Calculated properties

Compound & Space group & Theory & Remark & Maximum zone-center phonon frequency (no LO-TO splitting) [1/cm] \\
\hline
InSnS3 & P-31m & DFT-LDA & without LO-TO splitting & 339 \\
ZrAg$_{2}$KCsS$_{4}$ & P2 & r²SCAN & without LO-TO splitting & 371 \\